Simulation summary

Task: estimate the r2SCAN result for the (11-20) surface of GaSbP6 in R3m (7.3 Å film).
Answer: electron affinity 4.54 eV

Q: What does PBEsol give for a neutral C vacancy defect in 2H-silicon carbide in P6₃mc, No. 186 (supercell of 36 atoms, under silicon-rich conditions) (remark: doubtful: it includes the strain energy of another functional's geometry)?
A: The formation energy is 4.08 eV.